DFT results

Q: What does GW (G0W0@PBE) give for Tl3AsSe2S (Cm, No. 8)?
A: The calculated band-gap energy is 0.8 eV.